ScGe2SbTe5 (P3m1) was studied in DFT (LDA), where its harmonic average of the effective mass of holes over crystal directions equals 0.160 m_e.
the yttrium iron carbide Y2FeC4 (Ibam) was studied in DFT-PBE, where its net magnetic moment μ equals 0.0 Bohr magnetons per atom.
Within MACE-MPA-0 (machine-learned potential), the Rh-Cu-Al compound RhCu3Al8 (C2) (biaxial ε∥ = -2.4%, (001) plane) is found to have a strain energy of 9.564 meV per atom and an average in-plane stress (σxx + σyy)/2 (tensile > 0) of -4.281 GPa.
Si3C2Ge (Imm2) (biaxial ε∥ = -2%, (001) plane) was studied in DFT-PBE, where its cell volume per atom equals 13 A^3/atom.
the calcium ruthenium tin oxide CaRu2SnO6 (R32) was studied in revTPSS, where its net magnetic moment μ equals 0.3 Bohr magnetons per atom.
Within DFT-PBEsol, the nickel silicide NiSi (P63/mmc) is found to have a volumetric mass density of 4.818 g/cm^3, a mean nearest-neighbor separation of 2.227 Å, an a-axis length of 3.938 Å, a c of 4.455 Å and a closest interatomic contact involving nickel of 2.227 Å. As measured, NiSi (Pnma) has a density of 5.93 g/cm³.
Within PBEsol+D3(BJ), the zinc indium aluminum oxide Zn2InAl3O8 (Cm) (uniaxial strain ε = +1% along [100]) is found to have a theoretical minimum direct band gap of 2.264 eV.
LiPb2O6I (Fm-3m) (+3% biaxial strain in the (111) plane) was studied in TPSS, where its average electron effective mass equals 0.82 m_e.
hexagonal-diamond Ge (P63/mmc) was studied in PET-MAD-S 1.6 (machine-learned potential), where its C44 equals 30.96 GPa, its Hill-averaged Poisson ratio equals 0.237, its estimated Vickers hardness (empirical correlation) equals 5.742 GPa, its longitudinal sound velocity vl (polycrystalline) equals 4.590 km s⁻¹, its transverse elastic wave velocity in the polycrystal equals 2.695 km s⁻¹ and its Debye temperature ΘD from the average sound velocity equals 312.6 K. In the lab, Ge (Fd-3m) shows a Poisson's ratio of 0.278 (close to -s12/s11, cube-axis value), a microindentation hardness of 7.644 GPa and a longitudinal speed of sound of 5.41 km/s. In the lab, Ge (cubic, Fd-3m) shows a transverse speed of sound of 3.2 km/s and a Debye temperature of 366 K (300 K).
rock-salt GdBi (biaxial ε∥ = +1.6%, (111) plane) was studied in DFT-PBEsol, where its highest spin magnetic moment among all atomic sites equals 6.778 Bohr magnetons, its strain energy equals 3.590 meV per atom and its average in-plane stress (σxx + σyy)/2 (tensile > 0) equals 1.198 GPa.
Within DFT-PBE, CsBe2BO3F2 (R32) is found to have a static dielectric constant of 5.
Mg2SnGeN4 (Pc) was studied in PET-MAD-S 1.6 (machine-learned potential) (remark: without LO-TO splitting), where its highest optical phonon frequency at Γ equals 726 cm⁻¹.